First-principles data

Calculations on Ni2Zn11 [I-43m] with rev-vdW-DF2 yield a shortest Ni-Zn distance of 2.536 Å and a shortest Zn-Zn distance of 2.568 Å.